hybrid DFT (HSE06) gives the (1 1 0) surface of HfNH [F-43m] (5.2 Å thick) a height difference between the highest and lowest nuclei in the film of 4.563 Å and a minimum interatomic distance of 1.956 Å.

DFT (PBEsol) gives the (1 0 0) surface of Ag4Cu [P4/nmm] (4.3 Å thick) (remark: doubtful: the cell's symmetry or starting geometry may have kept it from a lower structure) a height difference between the highest and lowest nuclei in the film of 2.928 Å.

hybrid DFT (HSE06) gives the (11-20) surface of RbAlSbH [R3m] (8.7 Å thick) a height difference between the highest and lowest nuclei in the film of 7.178 Å and a minimum interatomic distance of 1.642 Å.

DFT (r2SCAN) predicts that the (1 0 0) surface of Ca2PdH4 [I4/mmm] (7.0 Å thick) has a height difference between the highest and lowest nuclei in the film of 6.030 Å and a minimum interatomic distance of 1.648 Å.

hybrid DFT (HSE06) predicts that the (0 1 0) surface of Cs2CdAsH [P21/m] (6.7 Å thick) has a height difference between the highest and lowest nuclei in the film of 6.219 Å and a minimum interatomic distance of 1.901 Å.

hybrid DFT (HSE06) predicts that the (1 0 0) surface of TlHF2 [I4/mcm] (5.9 Å thick) has a height difference between the highest and lowest nuclei in the film of 4.320 Å and a minimum interatomic distance of 1.009 Å.

hybrid DFT (HSE06) predicts that the (11-20) surface of Ca2NH [R-3m] (10.6 Å thick) has a height difference between the highest and lowest nuclei in the film of 8.668 Å and a minimum interatomic distance of 2.255 Å.

hybrid DFT (HSE06) predicts that the (0 1 0) surface of CsNa2H2F [Immm] (11.5 Å thick) has a height difference between the highest and lowest nuclei in the film of 9.509 Å and a minimum interatomic distance of 2.166 Å.

hybrid DFT (HSE06) predicts that the (100) surface of BaMgAsH [P4/nmm] (11.0 Å film) has a height difference between the highest and lowest nuclei in the film of 8.802 Å and a minimum interatomic distance of 2.489 Å.

hybrid DFT (HSE06) gives the (0 1 0) surface of Rb2H2Te [C2/c] (11.8 Å thick) a height difference between the highest and lowest nuclei in the film of 10.37 Å and a minimum interatomic distance of 0.750 Å.

DFT (PBEsol) gives the (11-20) surface of NiAg2Al5 [R3m] (4.3 Å film) a height difference between the highest and lowest nuclei in the film of 2.920 Å and a minimum interatomic distance of 2.233 Å.

hybrid DFT (HSE06) gives the (010) surface of Rb2HOCl [P21/m] (8.8 Å film) a height difference between the highest and lowest nuclei in the film of 8.695 Å and a minimum interatomic distance of 0.962 Å.

hybrid DFT (HSE06) gives the (1 0 0) surface of LiAuS2 [C2/m] (16.8 Å thick) a height difference between the highest and lowest nuclei in the film of 15.17 Å.

hybrid DFT (HSE06) predicts that the (111) surface of Na2PdH6 [Fm-3m] (16.7 Å film) has a height difference between the highest and lowest nuclei in the film of 14.53 Å and a minimum interatomic distance of 1.616 Å.

DFT (PBEsol) gives the (0 0 1) surface of K2PuCl6 [C2/m] (12.0 Å thick) (remark: doubtful: the cells may differ in a second way, such as a distortion that only some of them made, so their differences needn't come from the stated change) a height difference between the highest and lowest nuclei in the film of 9.097 Å.

hybrid DFT (HSE06) gives the (0 1 0) surface of CaH2F4 [Fddd] (10.1 Å thick) a height difference between the highest and lowest nuclei in the film of 9.019 Å and a minimum interatomic distance of 1.027 Å.